First-principles data

Compound, Symmetry, Case, Method, Ionization potential [eV]
Gd5Y11O24(001) slab, No. 1, "terminated by Y3O4 over GdO2, from the bulk band edges", HSE06 hybrid DFT, 5.7